Simulation summary

| Compound | System | Method | Remark | Fermi contact coupling of 33S at the atom carrying the most spin, charge state +1 [MHz] |
|---|---|---|---|---|
| S-decorated O vacancy near the interface of amorphous HfO2 on amorphous In2O3 | a-HfO2 side of interface 1, d = 2.0 Å | hybrid DFT (HSE06) | one site in one model; this method missed its lab check | 108.5 |